Computed values

formula & case & theory & remark & result \\
\hline
gas-phase dissociation HfCpBr2 → HfBr2 + Cp & - & CCSD(T)//ωB97X-D3(BJ) & not checked against measurements & bond dissociation energy at 0 K 4.70 eV \\
aqueous cleavage of the Si-Si bond of SiH(OSiH3)(SiH3)-SiH3 (a cluster model of silicon's native oxide) by HF2⁻ with NH4⁺ & reactants plus 3 explicit H2O, preformed etchant complex conc. 1 M, associative mechanism & ωB97M-V/SMD//B3LYP-D4 & this method missed its lab check; B3LYP-D4 and ωB97M-V disagree, so the saddle may be misplaced & contribution of the gas-phase electronic energy to Δ‡G at T = 25 °C 81.1 kJ mol⁻¹; continuum solvation contribution to the Gibbs energy of activation at 25 °C -60.4 kJ mol⁻¹; ZPE correction to the activation free energy at 25 °C 5.6 kJ mol⁻¹; finite-temperature enthalpy correction to the Gibbs free energy barrier (without ZPVE) at 25 °C 0.4 kJ mol⁻¹; contribution of the entropy of activation to ΔG‡ at 25 °C (−TΔS‡) 53.3 kJ mol⁻¹ \\
reaction Mo(CH3C(O)CC(CH3)O)(acac)* → Mo(acac)* + CH3C(O)CC(CH3)O* on Mo(110) precovered with 11.4 O per nm² & 1.75 nm² cell, acac: acetylacetonate & harmonic transition-state theory on optB88-vdW//rev-vdW-DF2 & the same calculation in rev-vdW-DF2 missed its lab check on clean surfaces' barriers; the layer has a lower arrangement that the search missed; the layer rearranges into a higher form than its reference, and a lower one may exist; the barrier may be too low, as DFT didn't follow the whole path & log10 of the site-normalized backward rate constant in s⁻¹ at unit coverages, 300 °C -11.5 \\
amorphous indium-gallium oxide (1:2 In:Ga) & O atom (neighbours Ga at 1.81 Å (which has 4 O), Ga at 1.95 Å (5 O), In at 2.22 Å (6 O); 2.66 Å from the defect) at an O vacancy (charge 0; the missing O was bonded to 1 In and 3 Ga; nearest metals Ga at 1.6 Å, Ga at 1.7 Å, Ga at 2.3 Å, In at 2.7 Å and Ga at 3.2 Å), broadened by 1 eV, energy scale aligned to the experimental peak of ZnO & LAK with a full core hole on r2SCAN geometries & not checked against measurements; a learned potential made the glass & σ_peak (O K-edge absorption, 1st of 4 peaks) 0.84 Mb; O K-edge XAS peak cross-section (peak 2 of 4) 0.83 Mb; O K-edge XANES intensity at the top of peak 3 of 4 (as a cross section) 0.64 Mb; σ_abs at the 4th of 4 O K-edge maxima 0.40 Mb \\